Calculated properties

r2SCAN run on ZrTaV2Ge2 (space group P4mm) finished: Bader volume averaged over Zr sites = 14.2 Å3, Bader volume averaged over Ta sites = 17.7 Å3, Bader volume averaged over V sites = 11.9 Å3, Bader volume averaged over Ge sites = 20.1 Å3
r2SCAN+rVV10 run on Tl₂CdSnBr₆ (space group R3, no. 146) finished: Bader volume averaged over Tl sites = 34.9 Å3, Bader volume averaged over Cd sites = 16.9 Å3, Bader volume averaged over Sn sites = 22.6 Å3, Bader volume averaged over Br sites = 37.7 Å3
r2SCAN run on Au₅In₃ (space group Cmmm, no. 65) finished: Bader volume averaged over Au sites = 21.0 Å3, Bader volume averaged over In sites = 16.5 Å3
r2SCAN run on HfRuAl (space group P6̄2m, no. 189) finished: Bader volume averaged over Hf sites = 13.9 Å3, Bader volume averaged over Ru sites = 26.8 Å3, Bader volume averaged over Al sites = 9.2 Å3
r2SCAN run on Ta6PtAl (space group Pm-3) finished: Bader volume averaged over Ta sites = 17.0 Å3, Bader volume averaged over Pt sites = 22.9 Å3, Bader volume averaged over Al sites = 13.0 Å3
r2SCAN+rVV10 run on AgGaI₄ (space group I4̄, no. 82) finished: Bader volume averaged over Ag sites = 25.2 Å3, Bader volume averaged over Ga sites = 15.4 Å3, Bader volume averaged over I sites = 47.3 Å3
r2SCAN+rVV10 run on C₁₀H₁₄MnN₄O₈ (space group P1̄, no. 2) finished: Bader volume averaged over Mn sites = 10.3 Å3, Bader volume averaged over C sites = 8.9 Å3, Bader volume averaged over O sites = 17.3 Å3, Bader volume averaged over N sites = 12.6 Å3, Bader volume averaged over H sites = 3.5 Å3
r2SCAN+rVV10 run on C₉H₁₁BrN₂O₃ (space group P1̄, no. 2) finished: Bader volume averaged over C sites = 8.3 Å3, Bader volume averaged over H sites = 5.5 Å3, Bader volume averaged over O sites = 17.4 Å3, Bader volume averaged over N sites = 12.1 Å3, Bader volume averaged over Br sites = 34.5 Å3
r2SCAN+rVV10 run on Sr₂ThS₄ (space group Pbam, no. 55) finished: Bader volume averaged over Sr sites = 19.3 Å3, Bader volume averaged over Th sites = 20.9 Å3, Bader volume averaged over S sites = 33.2 Å3
r2SCAN run on La₂Pt₄Ge₃As (space group P4̄m2, no. 115) finished: Bader volume averaged over La sites = 21.0 Å3, Bader volume averaged over Pt sites = 22.5 Å3, Bader volume averaged over Ge sites = 15.6 Å3, Bader volume averaged over As sites = 17.2 Å3
r2SCAN run on Pt₂Te (space group P6₃/mmc, no. 194) finished: Bader volume averaged over Pt sites = 19.2 Å3, Bader volume averaged over Te sites = 20.3 Å3
r2SCAN run on Sr₂Ag₆P₅ (space group I4/mmm, no. 139) finished: Bader volume averaged over Sr sites = 18.3 Å3, Bader volume averaged over Ag sites = 19.1 Å3, Bader volume averaged over P sites = 21.1 Å3
r2SCAN run on CsRbZrO3 (space group C2/c) finished: Bader volume averaged over Cs sites = 36.6 Å3, Bader volume averaged over Rb sites = 24.8 Å3, Bader volume averaged over Zr sites = 11.8 Å3, Bader volume averaged over O sites = 18.5 Å3
r2SCAN run on Sc₁₃Mg₃ (space group Amm2, no. 38) finished: Bader volume averaged over Sc sites = 23.5 Å3, Bader volume averaged over Mg sites = 24.8 Å3
r2SCAN run on ordered ZnGa₀.₈Al₀.₂ (space group Pmmn, no. 59) finished: Bader volume averaged over Zn sites = 15.5 Å3, Bader volume averaged over Ga sites = 18.8 Å3, Bader volume averaged over Al sites = 13.2 Å3
r2SCAN+rVV10 run on NaTl₃U₂Te₆ (space group C2/m, no. 12) finished: Bader volume averaged over Na sites = 10.2 Å3, Bader volume averaged over Tl sites = 32.3 Å3, Bader volume averaged over U sites = 23.1 Å3, Bader volume averaged over Te sites = 44.0 Å3
r2SCAN+U+rVV10 run on C₇H₁₁NNiO₈ (space group P1̄, no. 2) finished: Bader volume averaged over N sites = 12.6 Å3, Bader volume averaged over H sites = 2.9 Å3, Bader volume averaged over Ni sites = 9.0 Å3, Bader volume averaged over C sites = 8.7 Å3, Bader volume averaged over O sites = 16.4 Å3
r2SCAN run on Ti₄VRu₅ (space group P4/mmm, no. 123) finished: Bader volume averaged over Ti sites = 9.0 Å3, Bader volume averaged over V sites = 9.7 Å3, Bader volume averaged over Ru sites = 19.2 Å3
r2SCAN+rVV10 run on C₄H₁₂F₆N₂Si (space group C2/c, no. 15) finished: Bader volume averaged over N sites = 10.5 Å3, Bader volume averaged over H sites = 4.7 Å3, Bader volume averaged over Si sites = 2.3 Å3, Bader volume averaged over C sites = 7.8 Å3, Bader volume averaged over F sites = 14.9 Å3
r2SCAN run on ScHfS₃ (space group P6̄c2, no. 188) finished: Bader volume averaged over Sc sites = 10.3 Å3, Bader volume averaged over Hf sites = 12.7 Å3, Bader volume averaged over S sites = 28.1 Å3
r2SCAN+rVV10 run on Dy4Te3S4 (space group C2/m) finished: Bader volume averaged over Dy sites = 16.2 Å3, Bader volume averaged over Te sites = 41.0 Å3, Bader volume averaged over S sites = 27.9 Å3
r2SCAN run on ordered Cr₂Sn₀.₅Ge₀.₅N (space group P6̄m2, no. 187) finished: Bader volume averaged over Cr sites = 9.8 Å3, Bader volume averaged over Sn sites = 22.3 Å3, Bader volume averaged over Ge sites = 19.2 Å3, Bader volume averaged over N sites = 10.3 Å3
r2SCAN run on Mg2Pt2Ga3 (space group C2/m) finished: Bader volume averaged over Mg sites = 6.3 Å3, Bader volume averaged over Pt sites = 28.3 Å3, Bader volume averaged over Ga sites = 16.8 Å3
r2SCAN run on PrRhC2 (space group Amm2) finished: Bader volume averaged over Pr sites = 18.3 Å3, Bader volume averaged over Rh sites = 18.3 Å3, Bader volume averaged over C sites = 11.1 Å3